r2SCAN meta-GGA run on Zr7TaSi8 (Cm) finished: Ta-site bond length averaged over the 7 nearest neighbours = 2.735 Å